First-principles data

bare Co(0001), surface Co atom (bonded to 9 Co, and to In of the adsorbate; level with the adsorbate-free surface's top heavy atom; one of 3 alike) beside reacted InMe3 (split into CH3In (on Co) and 2 × CH3 (on Co)), coverage 1.19 per nm²; r²SCAN+rVV10 (remark: other products may be lower); shortest bond length Co-Co: 2.40 Å; longest bond length Co-Co: 2.49 Å; bond length Co-In (to the adsorbate): 2.73 Å